First-principles data

Ga4ZnCu3Ca2 (P-4m2, #115)
functional: r2SCAN
remark: metallic, and in good metals electrons carry most of the heat
bulk/shear modulus ratio: 2.49
speed of longitudinal sound waves: 4.53 km/s
shear sound velocity: 2.32 km/s
mean acoustic wave velocity: 2.59 km/s
Debye temperature: 297 K
κ_min: 0.75 W m⁻¹ K⁻¹

SnCdAg2S4 (Pmn21, #31)
functional: r2SCAN+rVV10
bulk/shear modulus ratio: 4.58
speed of longitudinal sound waves: 3.92 km/s
shear sound velocity: 1.61 km/s
mean acoustic wave velocity: 1.82 km/s
Debye temperature: 188 K
κ_min: 0.47 W m⁻¹ K⁻¹

TaSrAsO6 (P312, #149)
functional: r2SCAN
bulk/shear modulus ratio: 2.19
speed of longitudinal sound waves: 5.48 km/s
shear sound velocity: 2.92 km/s
mean acoustic wave velocity: 3.26 km/s
Debye temperature: 407 K
κ_min: 1.1 W m⁻¹ K⁻¹

Zr5MnSb2 (I4/mcm)
functional: r2SCAN
remark: metallic, and in good metals electrons carry most of the heat
bulk/shear modulus ratio: 1.87
speed of longitudinal sound waves: 5.14 km/s
shear sound velocity: 2.87 km/s
mean acoustic wave velocity: 3.20 km/s
Debye temperature: 342 K
κ_min: 0.78 W m⁻¹ K⁻¹

Pt4Rh4Nb (I4/mmm, #139)
functional: r2SCAN
remark: metallic, and in good metals electrons carry most of the heat
bulk/shear modulus ratio: 2.08
speed of longitudinal sound waves: 5.24 km/s
shear sound velocity: 2.84 km/s
mean acoustic wave velocity: 3.17 km/s
Debye temperature: 385 K
κ_min: 1.0 W m⁻¹ K⁻¹

GaCo2Gd6 (Immm, #71)
functional: r2SCAN
remark: metallic, and in good metals electrons carry most of the heat
bulk/shear modulus ratio: 2.05
speed of longitudinal sound waves: 3.16 km/s
shear sound velocity: 1.72 km/s
mean acoustic wave velocity: 1.92 km/s
Debye temperature: 194 K
κ_min: 0.43 W m⁻¹ K⁻¹

Zn2Au3Ca2 (C2/m, #12)
functional: r2SCAN
remark: metallic, and in good metals electrons carry most of the heat
bulk/shear modulus ratio: 3.44
speed of longitudinal sound waves: 3.25 km/s
shear sound velocity: 1.49 km/s
mean acoustic wave velocity: 1.68 km/s
Debye temperature: 182 K
κ_min: 0.46 W m⁻¹ K⁻¹

Fe2CaBa3O9 (P63/mmc, #194)
functional: r2SCAN+U
bulk/shear modulus ratio: 1.93
speed of longitudinal sound waves: 5.75 km/s
shear sound velocity: 3.18 km/s
mean acoustic wave velocity: 3.55 km/s
Debye temperature: 440 K
κ_min: 1.2 W m⁻¹ K⁻¹

Ta2ZrP (Cmcm, #63)
functional: r2SCAN
remark: metallic, and in good metals electrons carry most of the heat
bulk/shear modulus ratio: 1.79
speed of longitudinal sound waves: 5.37 km/s
shear sound velocity: 3.03 km/s
mean acoustic wave velocity: 3.37 km/s
Debye temperature: 387 K
κ_min: 0.95 W m⁻¹ K⁻¹

Ga5InPd2 (Immm, #71)
functional: r2SCAN
remark: metallic, and in good metals electrons carry most of the heat
bulk/shear modulus ratio: 5.00
speed of longitudinal sound waves: 3.80 km/s
shear sound velocity: 1.51 km/s
mean acoustic wave velocity: 1.71 km/s
Debye temperature: 196 K
κ_min: 0.56 W m⁻¹ K⁻¹

MoAlO4 (Cmmm, #65)
functional: r2SCAN+U
bulk/shear modulus ratio: 1.89
speed of longitudinal sound waves: 9.00 km/s
shear sound velocity: 5.01 km/s
mean acoustic wave velocity: 5.58 km/s
Debye temperature: 770 K
κ_min: 2.3 W m⁻¹ K⁻¹

Rh4RuV4 (I4/mmm, #139)
functional: r2SCAN
remark: metallic, and in good metals electrons carry most of the heat
bulk/shear modulus ratio: 4.03
speed of longitudinal sound waves: 5.61 km/s
shear sound velocity: 2.42 km/s
mean acoustic wave velocity: 2.74 km/s
Debye temperature: 341 K
κ_min: 1.0 W m⁻¹ K⁻¹